Computed values

- Ir1 O6 Sr2 Zn1 [I4/m, no. 87]: r2SCAN meta-GGA band gap pressure coefficient -5.7 meV/GPa, calculated change in band gap per unit volumetric strain 0.85 eV, calculated derivative of the smallest direct gap with respect to ln V 1.08 eV, d ln μ/d ln V of the magnetic moment μ 0.12, bulk modulus −V(∂P/∂V) 149 GPa
- Bi2MnS4 [Fd-3m]: r²SCAN+rVV10 band gap pressure coefficient -17.6 meV/GPa, calculated change in band gap per unit volumetric strain 1.13 eV, calculated derivative of the smallest direct gap with respect to ln V 0.49 eV, d ln μ/d ln V of the magnetic moment μ 0.15, bulk modulus −V(∂P/∂V) 64.2 GPa
- Cr1 Fe1 Mg1 O4 [P4_122, no. 91]: r²SCAN+U band gap pressure coefficient -6.8 meV/GPa, calculated change in band gap per unit volumetric strain 1.22 eV, calculated derivative of the smallest direct gap with respect to ln V 1.22 eV, d ln μ/d ln V of the magnetic moment μ 0.16, bulk modulus −V(∂P/∂V) 180 GPa
- In1 Sb3 Se6 [P2_1/m, no. 11]: r²SCAN+rVV10 band gap pressure coefficient 7.3 meV/GPa, calculated change in band gap per unit volumetric strain -0.18 eV, calculated derivative of the smallest direct gap with respect to ln V -0.18 eV, bulk modulus −V(∂P/∂V) 25.1 GPa
- Ca1 Cu1 O5 Te1 [C2/c, no. 15]: r2SCAN meta-GGA band gap pressure coefficient 32.9 meV/GPa, calculated change in band gap per unit volumetric strain -3.41 eV, calculated derivative of the smallest direct gap with respect to ln V -3.13 eV, d ln μ/d ln V of the magnetic moment μ -0.12, bulk modulus −V(∂P/∂V) 104 GPa
- ZnSeO4 [Cmcm]: r2SCAN meta-GGA band gap pressure coefficient 21.2 meV/GPa, calculated change in band gap per unit volumetric strain -1.40 eV, calculated derivative of the smallest direct gap with respect to ln V -2.85 eV, bulk modulus −V(∂P/∂V) 66.2 GPa
- Na5GeAs3 [P21/c]: r2SCAN meta-GGA band gap pressure coefficient -10.7 meV/GPa, calculated change in band gap per unit volumetric strain 0.31 eV, bulk modulus −V(∂P/∂V) 29.0 GPa
- HfTe4Cl6 [P-1]: r²SCAN+rVV10 band gap pressure coefficient -217 meV/GPa, calculated change in band gap per unit volumetric strain 3.59 eV, calculated derivative of the smallest direct gap with respect to ln V 3.59 eV, bulk modulus −V(∂P/∂V) 16.5 GPa
- Al1 B6 O18 Sr6 Y1 [R-3, no. 148]: r2SCAN meta-GGA band gap pressure coefficient 94.5 meV/GPa, calculated change in band gap per unit volumetric strain -8.63 eV, calculated derivative of the smallest direct gap with respect to ln V -8.75 eV, bulk modulus −V(∂P/∂V) 91.3 GPa
- Br6 Dy1 Li1 Rb2 [Fm-3m, no. 225]: r²SCAN+rVV10 (remark: 4f levels left out) band gap pressure coefficient -39.6 meV/GPa, calculated change in band gap per unit volumetric strain 0.90 eV, calculated derivative of the smallest direct gap with respect to ln V 0.90 eV, bulk modulus −V(∂P/∂V) 22.8 GPa
- ScCrN2 [R-3m]: r2SCAN meta-GGA band gap pressure coefficient -6.4 meV/GPa, calculated change in band gap per unit volumetric strain 1.53 eV, calculated derivative of the smallest direct gap with respect to ln V 2.15 eV, d ln μ/d ln V of the magnetic moment μ 0.55, bulk modulus −V(∂P/∂V) 238 GPa
- Cu1 Li3 O3 [P4_2/mnm, no. 136]: r2SCAN meta-GGA band gap pressure coefficient 11.9 meV/GPa, calculated change in band gap per unit volumetric strain -1.02 eV, calculated derivative of the smallest direct gap with respect to ln V -0.23 eV, bulk modulus −V(∂P/∂V) 86.2 GPa
- Ba2 Mg1 P2 [Ibam, no. 72]: r²SCAN+rVV10 band gap pressure coefficient -49.3 meV/GPa, calculated change in band gap per unit volumetric strain 2.22 eV, calculated derivative of the smallest direct gap with respect to ln V 2.22 eV, bulk modulus −V(∂P/∂V) 45.1 GPa
- edgarbaileyite (Hg6Si2O7): r2SCAN meta-GGA band gap pressure coefficient -93.4 meV/GPa, calculated change in band gap per unit volumetric strain 4.32 eV, calculated derivative of the smallest direct gap with respect to ln V 3.21 eV, bulk modulus −V(∂P/∂V) 46.2 GPa
- Hf1 Mg3 N6 Ti2 [C2/m, no. 12]: r2SCAN meta-GGA band gap pressure coefficient -5.5 meV/GPa, calculated change in band gap per unit volumetric strain 1.14 eV, calculated derivative of the smallest direct gap with respect to ln V 0.77 eV, bulk modulus −V(∂P/∂V) 208 GPa
- Mn3 Se6 Si2 [P-31c, no. 163]: r2SCAN meta-GGA band gap pressure coefficient -66.4 meV/GPa, calculated change in band gap per unit volumetric strain 3.00 eV, calculated derivative of the smallest direct gap with respect to ln V 3.31 eV, d ln μ/d ln V of the magnetic moment μ 0.16, bulk modulus −V(∂P/∂V) 45.1 GPa